Computed values

gaseous InMe(Me-amd), name: (N,N'-dimethylacetamidinato)(methyl)indium by ωB97M-V//ωB97X-D3(BJ) → In 5p AO contribution to the ionized MO (vertical ionization) 37 %, In 5s AO contribution to the ionized MO (vertical ionization) 30 %, C 2p AO contribution to the ionized MO (vertical ionization) 16 %, N 2p AO contribution to the ionized MO (vertical ionization) 6 %, fraction of the orbital vacated by vertical ionization not spanned by the occupied free-atom shells 6 %, rms radius of the orbital vacated by ionization without geometry relaxation 2.0 Å
gaseous InMe(NEtMe), name: (ethylmethylamido)(methyl)indium by ωB97M-V//ωB97X-D3(BJ) → In 5p AO contribution to the ionized MO (vertical ionization) 33 %, In 5s AO contribution to the ionized MO (vertical ionization) 31 %, C 2p AO contribution to the ionized MO (vertical ionization) 17 %, N 2p AO contribution to the ionized MO (vertical ionization) 5 %, fraction of the orbital vacated by vertical ionization not spanned by the occupied free-atom shells 6 %, rms radius of the orbital vacated by ionization without geometry relaxation 2.0 Å
gaseous InMe(NHtBu), name: (tert-butylamido)(methyl)indium by ωB97M-V//ωB97X-D3(BJ) → In 5p AO contribution to the ionized MO (vertical ionization) 37 %, In 5s AO contribution to the ionized MO (vertical ionization) 30 %, C 2p AO contribution to the ionized MO (vertical ionization) 16 %, N 2p AO contribution to the ionized MO (vertical ionization) 4 %, fraction of the orbital vacated by vertical ionization not spanned by the occupied free-atom shells 6 %, rms radius of the orbital vacated by ionization without geometry relaxation 2.0 Å